Calculated properties

non-crystalline In–Ga–Zn oxide with [In]:[Ga]:[Zn] = 1:2:1, Zn atom (neighbours O at 1.99, 2.02, 2.07, 2.10 and 2.21 Å; nearest metal Ga at 2.88 Å; 4.77 Å from the defect) at an O vacancy (charge +1; the missing O was bonded to 1 In, 1 Ga and 1 Zn; nearest metals Ga at 1.9 Å, Zn at 2.0 Å, In at 2.9 Å, Ga at 3.1 Å and Ga at 3.2 Å)
functional: r²SCAN
remark: not checked against measurements; a learned potential made the glass; the isotropic part lacks core polarization; this form is never the stable one in HSE06
⁶⁷Zn isotropic hyperfine parameter A_iso: 6.5 MHz
principal ⁶⁷Zn HFCC (smallest in magnitude): 5.7 MHz
⁶⁷Zn hyperfine coupling Ayy (intermediate-magnitude principal value): 5.9 MHz
⁶⁷Zn hyperfine coupling Azz (largest-magnitude principal value): 7.8 MHz

low-density amorphous InGaZnO₄ (5.53 g/cm³), Zn atom (neighbours O at 1.89 and 1.93 Å; H at 1.68 and 1.75 Å; nearest metal Ga at 3.15 Å; 1.68 Å from the defect) at an O vacancy holding two H (charge +1; as two H on metals; the missing O was bonded to 1 Ga and 2 Zn; nearest metals Zn at 1.8 Å, Ga at 2.2 Å, Zn at 2.5 Å, Zn at 3.3 Å and Ga at 3.7 Å)
functional: LAK on r2SCAN geometries
remark: a learned potential made the glass; the structure isn't a minimum in HSE06; the isotropic part lacks core polarization; this form is never the stable one in HSE06
⁶⁷Zn isotropic hyperfine parameter A_iso: -49.0 MHz
principal ⁶⁷Zn HFCC (smallest in magnitude): -38.8 MHz
⁶⁷Zn hyperfine coupling Ayy (intermediate-magnitude principal value): -45.2 MHz
⁶⁷Zn hyperfine coupling Azz (largest-magnitude principal value): -63.1 MHz

amorphous GaZnO_x (Ga/Zn = 1/2), Zn atom (neighbours O at 1.86, 1.96 and 2.13 Å; nearest metal Zn at 2.51 Å; 2.03 Å from the defect) with the most spin in its sphere at an O vacancy (charge +1; the missing O was bonded to 1 Ga and 3 Zn; nearest metals Zn at 2.0 Å, Zn at 2.1 Å, Zn at 2.3 Å, Zn at 3.0 Å and Ga at 3.0 Å)
functional: HSE06 on r2SCAN geometries
remark: not checked against measurements; a learned potential made the glass; the isotropic part lacks core polarization; this form is never the stable one in HSE06
⁶⁷Zn isotropic hyperfine parameter A_iso: 292 MHz
principal ⁶⁷Zn HFCC (smallest in magnitude): 279 MHz
⁶⁷Zn hyperfine coupling Ayy (intermediate-magnitude principal value): 282 MHz
⁶⁷Zn hyperfine coupling Azz (largest-magnitude principal value): 315 MHz

non-crystalline In–Ga–Zn oxide with [In]:[Ga]:[Zn] = 1:1:4, Zn atom (neighbours O at 1.91, 1.98 and 2.06 Å; nearest metal Zn at 2.86 Å; 1.83 Å from the defect) with the most spin in its sphere at an O vacancy (charge +1; the missing O was bonded to 4 Zn; nearest metals Zn at 1.8 Å, Zn at 1.9 Å, Zn at 2.0 Å, Zn at 2.3 Å and Ga at 3.5 Å)
functional: r²SCAN
remark: not checked against measurements; a learned potential made the glass; the isotropic part lacks core polarization; this form is never the stable one in HSE06
⁶⁷Zn isotropic hyperfine parameter A_iso: 220 MHz
principal ⁶⁷Zn HFCC (smallest in magnitude): 210 MHz
⁶⁷Zn hyperfine coupling Ayy (intermediate-magnitude principal value): 212 MHz
⁶⁷Zn hyperfine coupling Azz (largest-magnitude principal value): 239 MHz

non-crystalline In–Ga–Zn oxide with [In]:[Ga]:[Zn] = 1:3:6, Zn atom (neighbours O at 1.93, 1.98 and 2.03 Å; H at 1.73 Å; nearest metal Zn at 3.04 Å; 1.73 Å from the defect) at an O vacancy holding one H (charge 0; as H on metal; the missing O was bonded to 1 Ga and 3 Zn; nearest metals Ga at 1.8 Å, Zn at 1.9 Å, Zn at 2.4 Å, Zn at 2.7 Å and Ga at 2.9 Å)
functional: HSE06 on r2SCAN geometries
remark: not checked against measurements; a learned potential made the glass; it may ionize in a larger cell; the isotropic part lacks core polarization; this form is never the stable one in HSE06
⁶⁷Zn isotropic hyperfine parameter A_iso: 87.6 MHz
principal ⁶⁷Zn HFCC (smallest in magnitude): 83.4 MHz
⁶⁷Zn hyperfine coupling Ayy (intermediate-magnitude principal value): 84.5 MHz
⁶⁷Zn hyperfine coupling Azz (largest-magnitude principal value): 94.8 MHz

amorphous GaZnO_x (Ga/Zn = 1/5), Zn atom (neighbours O at 1.93, 1.98, 2.02 and 2.07 Å; nearest metal Zn at 2.77 Å; 5.26 Å from the defect) at an O vacancy (charge +1; the missing O was bonded to 4 Zn; nearest metals Zn at 1.7 Å, Zn at 1.9 Å, Zn at 2.1 Å, Zn at 2.5 Å and Zn at 3.4 Å)
functional: LAK on r2SCAN geometries
remark: not checked against measurements; a learned potential made the glass; the isotropic part lacks core polarization; this form is never the stable one in HSE06
⁶⁷Zn isotropic hyperfine parameter A_iso: 5.0 MHz
principal ⁶⁷Zn HFCC (smallest in magnitude): 4.5 MHz
⁶⁷Zn hyperfine coupling Ayy (intermediate-magnitude principal value): 4.6 MHz
⁶⁷Zn hyperfine coupling Azz (largest-magnitude principal value): 6.0 MHz

amorphous InZnO_x (In/Zn = 1/5), Zn atom (neighbours O at 1.94, 1.95 and 1.95 Å; nearest metal Zn at 2.81 Å; 2.3 Å from the defect) at an O vacancy (charge +1; the missing O was bonded to 4 Zn; nearest metals Zn at 1.8 Å, Zn at 2.1 Å, Zn at 2.3 Å, Zn at 2.6 Å and Zn at 3.6 Å)
functional: r²SCAN
remark: not checked against measurements; a learned potential made the glass; it may ionize in a larger cell; the isotropic part lacks core polarization; this form is never the stable one in HSE06
⁶⁷Zn isotropic hyperfine parameter A_iso: 128 MHz
principal ⁶⁷Zn HFCC (smallest in magnitude): 121 MHz
⁶⁷Zn hyperfine coupling Ayy (intermediate-magnitude principal value): 123 MHz
⁶⁷Zn hyperfine coupling Azz (largest-magnitude principal value): 141 MHz

amorphous GaZnO_x (Ga/Zn = 1/1), Zn atom (neighbours O at 1.97, 2.00, 2.09, 2.10 and 2.12 Å; nearest metal Ga at 2.88 Å; 4.78 Å from the defect) at an O vacancy (charge +1; the missing O was bonded to 2 Ga and 1 Zn; nearest metals Ga at 1.9 Å, Zn at 2.2 Å, Ga at 2.9 Å, Ga at 3.0 Å and Ga at 3.6 Å)
functional: LAK on r2SCAN geometries
remark: not checked against measurements; a learned potential made the glass; the isotropic part lacks core polarization; this form is never the stable one in HSE06
⁶⁷Zn isotropic hyperfine parameter A_iso: 9.3 MHz
principal ⁶⁷Zn HFCC (smallest in magnitude): 7.1 MHz
⁶⁷Zn hyperfine coupling Ayy (intermediate-magnitude principal value): 8.7 MHz
⁶⁷Zn hyperfine coupling Azz (largest-magnitude principal value): 11.9 MHz

amorphous In-Zn oxide (In:Zn = 1:3), Zn atom (neighbours O at 1.95, 1.98 and 2.01 Å; H at 1.78 and 1.86 Å; nearest metal Zn at 2.94 Å; 1.78 Å from the defect) at an O vacancy holding two H (charge +1; as two H on metals; the missing O was bonded to 1 In and 3 Zn; nearest metals Zn at 1.9 Å, Zn at 2.1 Å, Zn at 2.2 Å, In at 2.4 Å and Zn at 3.0 Å)
functional: HSE06 on r2SCAN geometries
remark: a learned potential made the glass; the structure isn't a minimum in HSE06; the isotropic part lacks core polarization; this form is never the stable one in HSE06
⁶⁷Zn isotropic hyperfine parameter A_iso: -41.8 MHz
principal ⁶⁷Zn HFCC (smallest in magnitude): -29.7 MHz
⁶⁷Zn hyperfine coupling Ayy (intermediate-magnitude principal value): -42.1 MHz
⁶⁷Zn hyperfine coupling Azz (largest-magnitude principal value): -53.6 MHz

non-crystalline In–Ga–Zn oxide with [In]:[Ga]:[Zn] = 2:1:2, Zn atom (neighbours O at 1.88, 1.92, 2.02 and 2.08 Å; H at 1.74 Å; nearest metal Zn at 2.71 Å; 1.74 Å from the defect) at interstitial H (charge 0; as H on metal; nearest metals Zn at 1.7 Å, Zn at 2.0 Å, In at 3.1 Å, Ga at 3.1 Å and Zn at 3.3 Å)
functional: r²SCAN
remark: a learned potential made the glass; the structure isn't a minimum in HSE06; the isotropic part lacks core polarization; this form is never the stable one in HSE06
⁶⁷Zn isotropic hyperfine parameter A_iso: -53.1 MHz
principal ⁶⁷Zn HFCC (smallest in magnitude): -41.1 MHz
⁶⁷Zn hyperfine coupling Ayy (intermediate-magnitude principal value): -44.7 MHz
⁶⁷Zn hyperfine coupling Azz (largest-magnitude principal value): -73.4 MHz

amorphous In-Ga-Zn oxide (In:Ga:Zn = 5:1:6), Zn atom (neighbours O at 1.89, 2.04, 2.15, 2.19 and 2.47 Å; H at 1.78 Å; nearest metal Zn at 2.50 Å; 1.78 Å from the defect) at interstitial H (charge 0; as H on metal; nearest metals Zn at 1.8 Å, Zn at 1.8 Å, Zn at 1.8 Å, In at 2.9 Å and Zn at 3.3 Å)
functional: HSE06 on r2SCAN geometries
remark: a learned potential made the glass; the structure isn't a minimum in HSE06; the isotropic part lacks core polarization; this form is never the stable one in HSE06
⁶⁷Zn isotropic hyperfine parameter A_iso: -26.2 MHz
principal ⁶⁷Zn HFCC (smallest in magnitude): -13.9 MHz
⁶⁷Zn hyperfine coupling Ayy (intermediate-magnitude principal value): -28.6 MHz
⁶⁷Zn hyperfine coupling Azz (largest-magnitude principal value): -36.1 MHz

amorphous In-Zn oxide (In:Zn = 1:1), Zn atom (neighbours O at 1.97, 1.99, 2.13 and 2.17 Å; H at 1.76 Å; nearest metal Zn at 2.92 Å; 1.76 Å from the defect) at interstitial H (charge 0; as H on metal; nearest metals Zn at 1.7 Å, Zn at 1.8 Å, In at 3.0 Å, In at 3.1 Å and Zn at 3.2 Å)
functional: r²SCAN
remark: a learned potential made the glass; the structure isn't a minimum in HSE06; the isotropic part lacks core polarization; this form is never the stable one in HSE06
⁶⁷Zn isotropic hyperfine parameter A_iso: -25.5 MHz
principal ⁶⁷Zn HFCC (smallest in magnitude): -7.8 MHz
⁶⁷Zn hyperfine coupling Ayy (intermediate-magnitude principal value): -27.5 MHz
⁶⁷Zn hyperfine coupling Azz (largest-magnitude principal value): -41.2 MHz